Computed values

Crystal, Symmetry, Method, Calculated direct gap Eg^dir [eV], Calculated E_gap with SO coupling [eV], Calculated SOC-corrected minimum direct gap [eV]
ordered W0.5Mo0.5Se1.5S0.5, No. 156, hybrid DFT (HSE06), 1.10, 0.79, 0.79
F8Tl2U, No. 139, hybrid DFT (HSE06), 2.79, 2.49, 2.59